Formula & Space group & Theory & Result \\
\hline
YScN2 & Fd-3m & HSE & computed direct gap Eg^dir 0.92 eV; computed E_gap with SO coupling 0.90 eV \\
Sr5V3O12I & P63/m & r²SCAN & bulk elastic modulus 54 GPa \\
NaCu5V2O12(100) surface & Pn-3 & r²SCAN & work function Φ 6.39 eV \\
BiO(AsO4) & C2/c & HSE & computed direct gap Eg^dir 2.42 eV; computed E_gap with SO coupling 2.45 eV \\